DFT results

[r2SCAN+rVV10] initially unpassivated, dimerized germanium (100) in the buckled p(2×2) structure, after adsorbing 9.4 fluorine atoms per nm², removal of one surface atom as GeF4(g), A = 1.28 nm² per surface cell (remark: not checked against measurements; a rebuilt layer, which a real surface needn't reach; an upper bound): removal energy (at the easiest site found, with any ligands taken from the surface) = 2.44 eV